* TiGeSi (Fdd2), (110) surface, 8.5 Å film: PBEsol work function 4.3 eV